Computed values

Formula & Case & Functional & Remark & Work function [eV] \\
\hline
MoReS4 & freestanding sheet, +2% equibiaxial in-plane strain & GGA-PBE & - & 4.37 \\
VSnSe4 & freestanding sheet, uniaxial strain of +1% parallel to the shortest primitive vector & GGA-PBE & - & 5.41 \\
ReWS2Se2 & sheet, on the lattice of NbWS2Se2 & r2SCAN meta-GGA & doubtful & 4.62 \\
VFeBr6 & freestanding sheet, -0.8% equibiaxial in-plane strain & GGA-PBEsol & not the ground state & 5.49 \\